With r2SCAN, we obtain for Ru substituting for Zn in LiNbO3-type ZnSnO3 in R3c (1 in 8) a substitution energy E_sub of 3.12 eV.
Calculations on Ru8GeSi7 in P4/mmm with MGGAC yield an average DOS within approximately ±0.4 eV of the Fermi level of 0.155 states/eV per atom.
Calculations on Th2Pd2In in P4/mbm with PET-MAD-S 1.6 (machine-learned potential) yield a C44 of 37.07 GPa, a ν_VRH of 0.364, a longitudinal wave velocity of the polycrystalline aggregate of 3.671 km s⁻¹, a speed of sound (shear waves, polycrystal) of 1.698 km s⁻¹ and a Debye temperature Θ_D from the average sound velocity of 197.5 K.
Calculations on the (110) surface of VW2GeSi5 in I4mm (4.5 Å film) with HSE06 yield an average DOS within approximately ±0.2 eV of the Fermi level of 0.378 states/eV per atom.
With r2SCAN, we obtain for Ti4Ru(10-10) surface in R-3m (8.9 Å thick) a work function of 3.44 eV.
With HISS, we obtain for GeO2(001) surface in C2/m (10.6 Å thick) a theoretical minimum vertical band gap of 5.818 eV. Measurements on bulk GeO2 (rutile, P42/mnm) find a band gap of 4.68 eV.
Calculations on a (10-10) film of LaNi2Ga (about 11 Å thick (on the ordered crystal's own axes), with Y for the outermost La) with HSE06 yield an average DOS within approximately ±0.2 eV of the Fermi level of 0.536 states/eV per atom.
With HSE06, we obtain for Mn3Pt2Ni5 in Pmmm (remark: doubtful: it includes the strain energy of another functional's geometry) a formation energy of -0.34 eV/atom.